{"compound": "anatase TiO2 with 1 S for O in 16 formula units", "system": "stress-free, space group P1, the ideal anatase cell's axes a ≤ b", "method": "r²SCAN+rVV10", "remark": "this method missed its lab check; functionals give different space groups; the cell is polar, so this may be a frozen ferroelectric's response", "soft-mode frequency ωs in the a direction [cm-1]": 266, "soft-mode frequency (E ∥ b) [cm-1]": 79, "soft-mode frequency along the c axis [cm-1]": 332, "relative weight of the soft mode in the phonon part of the permittivity (E ∥ a)": 0.34, "fractional soft-mode contribution to ε_ion along b": 0.15, "fraction of the c-axis ionic permittivity due to the soft mode": 0.23}
{"compound": "perovskite CaTiO3 with 2 K for Ca and 1 O vacancy in 8 formula units", "system": "lowest arrangement found, stress-free, space group Pm, pseudocubic axes a ≤ b ≤ c", "method": "GGA-PBEsol", "remark": "the same calculation in r2SCAN+rVV10 missed its lab check; the perovskite cell's tilts and polarity may come from its cation order; the cell is polar, so this may be a frozen ferroelectric's response", "soft-mode frequency ωs in the a direction [cm-1]": 44, "soft-mode frequency (E ∥ b) [cm-1]": 99, "soft-mode frequency along the c axis [cm-1]": 73, "relative weight of the soft mode in the phonon part of the permittivity (E ∥ a)": 0.89, "fractional soft-mode contribution to ε_ion along b": 0.40, "fraction of the c-axis ionic permittivity due to the soft mode": 0.22}
{"compound": "rutile TiO2 with 1 Bi for Ti and 1 interstitial H in 16 formula units", "system": "lowest arrangement found, stress-free, space group P1, the ideal rutile cell's axes a ≤ b", "method": "LDA", "remark": "the same calculation in r2SCAN+rVV10 missed its lab check; the rutile cell can't hold a distortion that may lower it; functionals disagree on how polar it is; the cell is polar, so this may be a frozen ferroelectric's response; undoped rutile TiO2 comes out much too soft", "soft-mode frequency ωs in the a direction [cm-1]": 44, "soft-mode frequency (E ∥ b) [cm-1]": 51, "soft-mode frequency along the c axis [cm-1]": 65, "relative weight of the soft mode in the phonon part of the permittivity (E ∥ a)": 0.11, "fractional soft-mode contribution to ε_ion along b": 0.26, "fraction of the c-axis ionic permittivity due to the soft mode": 0.18}
{"compound": "B1 MgO in which 2 Mg atoms are replaced by Al and 2 O atoms by N, in 16 formula units", "system": "lowest arrangement found, stress-free, space group Fmmm, pseudocubic axes a ≤ b ≤ c", "method": "GGA-PBEsol", "remark": "the same calculation in r2SCAN+rVV10 missed its lab check", "soft-mode frequency ωs in the a direction [cm-1]": 208, "soft-mode frequency (E ∥ b) [cm-1]": 208, "soft-mode frequency along the c axis [cm-1]": 224, "relative weight of the soft mode in the phonon part of the permittivity (E ∥ a)": 0.21, "fractional soft-mode contribution to ε_ion along b": 0.21, "fraction of the c-axis ionic permittivity due to the soft mode": 0.11}
{"compound": "PbTiO3 perovskite", "system": "(111) film at +2% biaxial strain, space group Cm, pseudocubic axes a ≤ b ≤ c", "method": "LDA", "remark": "the same calculation in r2SCAN+rVV10 missed its lab check; the cell is polar, so this may be a frozen ferroelectric's response; r2SCAN+rVV10 missed a lab check of how strain shifts anatase's soft mode", "soft-mode frequency ωs in the a direction [cm-1]": 50, "soft-mode frequency (E ∥ b) [cm-1]": 50, "soft-mode frequency along the c axis [cm-1]": 73, "relative weight of the soft mode in the phonon part of the permittivity (E ∥ a)": 0.63, "fractional soft-mode contribution to ε_ion along b": 0.63, "fraction of the c-axis ionic permittivity due to the soft mode": 0.57}
{"compound": "yttrium- and molybdenum-doped TiO2 anatase (2 Y and 1 Mo in place of titanium in 16 formula units)", "system": "lowest arrangement found, stress-free, space group P1, the ideal anatase cell's axes a ≤ b", "method": "LDA", "remark": "the same calculation in r2SCAN+rVV10 missed its lab check; the cell is polar, so this may be a frozen ferroelectric's response", "soft-mode frequency ωs in the a direction [cm-1]": 250, "soft-mode frequency (E ∥ b) [cm-1]": 249, "soft-mode frequency along the c axis [cm-1]": 311, "relative weight of the soft mode in the phonon part of the permittivity (E ∥ a)": 0.33, "fractional soft-mode contribution to ε_ion along b": 0.41, "fraction of the c-axis ionic permittivity due to the soft mode": 0.20}
{"compound": "lutetium- and tantalum-doped TiO2 anatase (1 Lu and 1 Ta in place of titanium in 16 formula units)", "system": "lowest arrangement found, stress-free, space group Pm, the ideal anatase cell's axes a ≤ b", "method": "r²SCAN+rVV10", "remark": "this method missed its lab check; the cell is polar, so this may be a frozen ferroelectric's response", "soft-mode frequency ωs in the a direction [cm-1]": 237, "soft-mode frequency (E ∥ b) [cm-1]": 79, "soft-mode frequency along the c axis [cm-1]": 310, "relative weight of the soft mode in the phonon part of the permittivity (E ∥ a)": 0.47, "fractional soft-mode contribution to ε_ion along b": 0.20, "fraction of the c-axis ionic permittivity due to the soft mode": 0.13}
{"compound": "perovskite KTaO3 with 4 Nb for Ta in 8 formula units", "system": "one quasi-random cell, stress-free, space group Cc, pseudocubic axes a ≤ b ≤ c", "method": "LDA", "remark": "the same calculation in r2SCAN+rVV10 missed its lab check; the cell is polar, so this may be a frozen ferroelectric's response; the soft mode is very sensitive to the pseudopotentials", "soft-mode frequency ωs in the a direction [cm-1]": 80, "soft-mode frequency (E ∥ b) [cm-1]": 65, "soft-mode frequency along the c axis [cm-1]": 65, "relative weight of the soft mode in the phonon part of the permittivity (E ∥ a)": 0.20, "fractional soft-mode contribution to ε_ion along b": 0.13, "fraction of the c-axis ionic permittivity due to the soft mode": 0.13}
{"compound": "anatase TiO2 with 1 In for Ti and 1 interstitial Li in 16 formula units", "system": "lowest arrangement found, stress-free, space group Pmm2, the ideal anatase cell's axes a ≤ b", "method": "LDA", "remark": "the same calculation in r2SCAN+rVV10 missed its lab check; functionals give different space groups; the cell is polar, so this may be a frozen ferroelectric's response", "soft-mode frequency ωs in the a direction [cm-1]": 28, "soft-mode frequency (E ∥ b) [cm-1]": 55, "soft-mode frequency along the c axis [cm-1]": 319, "relative weight of the soft mode in the phonon part of the permittivity (E ∥ a)": 0.76, "fractional soft-mode contribution to ε_ion along b": 0.31, "fraction of the c-axis ionic permittivity due to the soft mode": 0.27}
{"compound": "perovskite SrTiO3 with 2 Pb for Sr in 8 formula units", "system": "one quasi-random cell, stress-free, space group Pm, pseudocubic axes a ≤ b ≤ c", "method": "r²SCAN+rVV10", "remark": "this method missed its lab check; the cell is polar, so this may be a frozen ferroelectric's response; omits the quantum motion that keeps real SrTiO3 non-polar", "soft-mode frequency ωs in the a direction [cm-1]": 27, "soft-mode frequency (E ∥ b) [cm-1]": 41, "soft-mode frequency along the c axis [cm-1]": 41, "relative weight of the soft mode in the phonon part of the permittivity (E ∥ a)": 0.65, "fractional soft-mode contribution to ε_ion along b": 0.21, "fraction of the c-axis ionic permittivity due to the soft mode": 0.30}
{"compound": "KTaO3 perovskite", "system": "(111) film at 0% biaxial strain, space group Pm-3m, pseudocubic axes a ≤ b ≤ c", "method": "LDA", "remark": "the same calculation in r2SCAN+rVV10 missed its lab check; r2SCAN+rVV10 missed a lab check of how strain shifts anatase's soft mode; the soft mode is very sensitive to the pseudopotentials", "soft-mode frequency ωs in the a direction [cm-1]": 103, "soft-mode frequency (E ∥ b) [cm-1]": 103, "soft-mode frequency along the c axis [cm-1]": 103, "relative weight of the soft mode in the phonon part of the permittivity (E ∥ a)": 0.94, "fractional soft-mode contribution to ε_ion along b": 0.94, "fraction of the c-axis ionic permittivity due to the soft mode": 0.94}
{"compound": "Y-doped BaTiO3 perovskite with 1 Y on Ti sites and 1 interstitial hydrogen per 8 f.u.", "system": "lowest arrangement found, stress-free, space group P1, pseudocubic axes a ≤ b ≤ c", "method": "GGA-PBEsol", "remark": "the same calculation in r2SCAN+rVV10 missed its lab check; the cell is polar, so this may be a frozen ferroelectric's response", "soft-mode frequency ωs in the a direction [cm-1]": 127, "soft-mode frequency (E ∥ b) [cm-1]": 137, "soft-mode frequency along the c axis [cm-1]": 149, "relative weight of the soft mode in the phonon part of the permittivity (E ∥ a)": 0.15, "fractional soft-mode contribution to ε_ion along b": 0.12, "fraction of the c-axis ionic permittivity due to the soft mode": 0.28}